First-principles data

Pd9CuBi2 (space group #123), Sb substitutional on Bi (Sb_{Bi}), 1 in 4 by optB88-vdW => density of states within about 0.4 eV of the Fermi level 0.672 states/eV per atom